Simulation summary

formula & method & remark & result \\
\hline
Al0.5In0.5Sb–Ga0.5Al0.5Sb heterointerface, (001) orientation, at the in-plane lattice constant of Al0.5In0.5Sb & HSE06+SOC & - & conduction band offset E$_c$(second layer) − E$_c$(first layer) -0.0863 eV; valence band offset E$_v$(first layer) − E$_v$(second layer) -0.150 eV; calculated E$_g$(first layer) 1.01 eV; calculated E$_g$(second layer) 0.771 eV \\
I4/mcm Ta2Ni(110) on Pnma ThS2(001) & r2SCAN+rVV10 & this method failed a lab check: work of separation & separation work 2.79 J m-2 \\